First-principles data

Within HISS, Hf4Zr2TiCrN4 in Imm2 (remark: doubtful: the cell and its end members may not have kept one structure) is found to have a mixing enthalpy with respect to Amm2 Hf2ZrTiN2 and Amm2 Hf2ZrCrN2 of -0.257 meV per atom.